formula  space group  system  method  remark  result
pristine (100) surface of TiN  -  reaction HfCl4 → HfCl3* + Cl* at a full inhibitor layer of ethanol (bound by EtOH → C2H5O* + ½ H2; 6.7 per nm²), slab cell with a surface area of 1.78 nm²  rev-vdW-DF2//r2SCAN+rVV10  not checked against measurements; from a constrained structure, not a true saddle; the top may be a constrained point on the way into the layer  ΔETS (vs. separated reactants) 1.11 eV; change in transition-state energy due to the inhibitor (inhibited − uninhibited, most favorable site on each) 2.77 eV
the gas-phase reaction YCl2(OSiMe3) → YCl2 + OSiMe3  -  -  a collision-limit estimate on PBE0-D3(BJ)  not checked against measurements  upper limit of log10 k∞ (k∞ in s⁻¹) at 200 °C -41.6; upper limit of log10 k∞ (k∞ in s⁻¹) at 300 °C -31.1; upper limit of log10 k∞ (k∞ in s⁻¹) at 400 °C -23.7
C15 Ni2La  #227  geometry optimized at the r²SCAN level  LAK + Boltzmann transport with a constant mean free path  not checked against measurements  three-axis-averaged transverse orbital Δρ/ρ(0) at Bℓ = 100 T nm (ℓ the mean free path) 0.55 %; three-axis-averaged transverse orbital Δρ/ρ(0) at Bℓ = 1000 T nm (ℓ the mean free path) 34 %; three-axis-averaged longitudinal orbital magnetoresistance at Bλ = 100 T·nm 0.11 %; three-axis-averaged longitudinal orbital magnetoresistance at Bλ = 1000 T·nm 3.3 %
MoSi2  #139  random distribution of P on the Si sublattice, Si-site fraction 5%, overall site fraction 3.2/100  PBEsol  -  typical nearest-neighbour P–P separation 5.13 angstrom; typical separation of P from its nearest Mo neighbour 2.55 angstrom; typical separation of P from its nearest Si neighbour 2.59 angstrom; typical nearest-neighbour Mo–Mo separation 3.19 angstrom; typical separation of Mo from its nearest Si neighbour 2.59 angstrom; typical nearest-neighbour Si–Si separation 2.57 angstrom
uncovered AlN(10-10) substrate  -  recoil ejection of N from the surface, outermost surface N, 3-fold coordinated to Al, kicked straight out along the normal, lateral cell area 0.93 nm², 0 K  r2SCAN  -  mean length of its N-Al bonds to the surface (before the kick) 1.80 Å; atoms-in-molecules (AIM) charge on the kicked N before the impulse -2.31 e; pre-recoil average Bader net charge of the aluminum atoms bonded to it 2.37 e
CH2F2 on OH/H-terminated Si(100)-(2×1), one of each per dimer, with the OH groups all on one side of the dimer row  -  undissociated, 0.85 molecules/nm²  ωB97M-V//r2SCAN+rVV10  not checked against measurements  adsorption energy (negative if bound) -0.36 eV
Cu(111) with 4.6 Br per nm² on its terrace  -  etch step *CuBr + *Br → CuBr2(g) (the Cu is an adatom, and takes Br from the terrace), 0.88 nm² cell  RPBE//r2SCAN+rVV10  not checked against measurements; the open-shell product is less sure; the saddle may be that of another motion  effective activation energy Ea,eff (largest uphill climb from any state to a later one, desorption included) 1.46 eV
wurtzite AlN containing 8.33 at.% yttrium relative to total cations  -  film orientation (0001), +2% biaxial strain, Al44Y4N48 simulation cell, one quasi-random structure  r2SCAN  the same calculation in r2SCAN+rVV10 missed its lab check  ordinary component of the high-frequency dielectric tensor, E ⊥ c 4.49; ion-clamped dielectric constant parallel to c 4.63
4H-SiC  P63mc  O on C's site next to a vacancy of Si, on the hexagonal site of C and the quasi-cubic site of Si, net spin 2 μB at charge 0 and 1 μB at charge -1  DD-r2SCAN  such values missed their lab check  relaxation energy in charge state 0, from the equilibrium geometry of charge state -1 0.35 eV; S (q = 0, from the q = -1 geometry) 4.8; effective phonon energy at charge 0, 0/-1 configuration coordinate 63 meV; relaxation energy in charge state -1, from the equilibrium geometry of charge state 0 0.35 eV; S (q = -1, from the q = 0 geometry) 4.6; effective phonon energy at charge -1, 0/-1 configuration coordinate 68 meV
aqueous-phase Si–O bond cleavage by H2O in a Si(CH3)2(OH)-OSi(OH)3 cluster model of low-k organosilicate glass  -  3 further explicit waters, in pure water, a second alternative to the lowest path found, associative path  ωB97M-V/C-PCM//B3LYP-D4  this method missed its lab check  effective activation Gibbs energy at 25 °C (maximum rise above the lowest preceding minimum, reactants included) 150.9 kJ mol⁻¹
amorphous Si3N4 film surface with NH2 and NH site densities of 4.3 and 4.3 nm⁻², respectively  -  reaction NH2* + EtOH → OEt* + NH3 (EtOH = ethanol), 1.16 nm² supercell, gas pressure 10 Pa  transition-state theory on r2SCAN+rVV10  this method missed its lab check on sticking probabilities; its edge-sharing tetrahedra may be unusually reactive; one patch of a glass that a learned potential made; the slab has a lower form; with estimated vibrations  lg(A/s⁻¹) for the forward reaction of the adsorbed reactant, T = 250 °C 10.8; log10 of the first-order rate constant for reaction of the adsorbed species, in s⁻¹, at 250 °C -4.1
decomposition CHC* → C2* + H* over Si-terminated PtSi(011), indexed with b < a < c  -  -  rev-vdW-DF2  this method missed its lab check  energy barrier for the surface reaction from the adsorbed initial state 1.98 eV
HfO2/SiO2 on Si0.75Ge0.25(001) strained to Si  -  interstitial H (charge -1; 2.2 Å into the amorphous SiO2 from the Si0.75Ge0.25/SiO2 interface at the channel's upper face; nearest its centre are H at 0.0 Å, Si at 1.5 Å and O at 2.5 Å) in a stack  PBEsol on HSE06 geometries  atoms' shifts narrowly missed their lab check; one small model of the interface; the alloy is an ordered stand-in; includes a wider rearrangement of the stack; atoms move off their sites  initial-state O 1s XPS shift produced by the defect at a single atomic site 3.2 Å from its center -0.06 eV; initial-state Si 2p XPS shift produced by the defect at a single atomic site 3.4 Å from its center -0.16 eV; initial-state O 1s XPS shift produced by the defect at a single atomic site 3.5 Å from its center 0.02 eV; initial-state Si 2p XPS shift produced by the defect at a single atomic site 3.5 Å from its center -0.01 eV; initial-state ΔBE(Si 2p) due to the defect (single atom, lower ΔBE of 2 site types 3.9 Å from defect center) -0.01 eV; defect-induced initial-state Si 2p binding-energy shift for one atom 3.9 Å from the defect center (higher-valued of 2 site types at that distance) 0.07 eV
(Mg, Si)-codoped w-AlN with Mg on 16.7% and Si on 16.7% of cation sites  -  film orientation (0001), -3% biaxial strain, Al32Mg8Si8N48 simulation cell, one quasi-random structure  HSE06 on r2SCAN+rVV10 geometries  this method missed its lab check  computed E_gap (counting any defect levels) 4.5 eV
polar o-HfO2 with 12.5% of the cations replaced by Gd and 3.12% of the O sites left vacant as compensation  -  coherently strained (111) film, -2% biaxial, disorder represented by one Hf28Gd4O62 quasirandom cell, single ferroelectric domain, 1-axis long, 3-axis parallel to the fluorite-referenced polarization  r2SCAN  not checked against measurements  e33 -0.99 C/m2; e31 -0.64 C/m2; e32 -1.01 C/m2; e15 0.11 C/m2; e24 0.65 C/m2
α-cristobalite SiO2(101) slab terminated with chlorine at 4.9 atoms/nm²  -  HfCl4 adsorbed, slab cell with a surface area of 1.63 nm²  r2SCAN+rVV10  not checked against measurements  non-dissociative adsorption energy (negative if bound) -0.37 eV